rhombohedral InBGaAl2As5 (R3m), lattice fixed to that of InBGaAl2P5
functional: DFT-PBEsol
computed energy band gap: 0.00 eV

trigonal ScCu2InO4 (P-3m1)
functional: PBE0
computed energy band gap: 2.70 eV

cubic trisodium arsenide (Na3As) (Fm-3m), -1% uniaxial strain parallel to [110]
functional: DFT-PBE
computed energy band gap: 0.26 eV

PtBi2 (P-3m1)
functional: DFT-r2SCAN
computed energy band gap: 0.00 eV
observed: PtBi2 (β, Pa-3): band gap = 0 eV (a metal, no gap)

Ta5NbSb2 (P-4m2)
functional: DFT (LDA)
computed energy band gap: 0.00 eV

InGaNb2S4Se4, sheet
functional: DFT-HSE06
computed energy band gap: 0.68 eV

tetragonal disilver selenide (Ag2Se) (I4/mmm), (001) plane strained biaxially by -0.5%
functional: DFT-PBE
computed energy band gap: 0.00 eV
observed: unstrained Ag2Se (β): band gap = 0.07 eV

trigonal WNb3Se7Te (P3m1), (0001) plane strained biaxially by +0.75%
functional: GFN1-xTB (tight binding)
computed energy band gap: 0.00 eV

NbSn2S3Se3 (P3m1), -1.5% biaxial strain in the (0001) plane
functional: rev-vdW-DF2
computed energy band gap: 0.00 eV

Ni4SiGe3 (Pmn21), +2% uniaxial strain along [001]
functional: vdW-DF-cx
computed energy band gap: 0.00 eV

tetragonal Li2TaNbO6 (P4/mmm)
functional: DFT-r2SCAN
computed energy band gap: 2.12 eV

β-quartz silicon(IV) oxide
functional: PBE0@PBE
computed energy band gap: 8.29 eV
observed: SiO2 (phase not stated): band gap = 9.0 eV (indirect)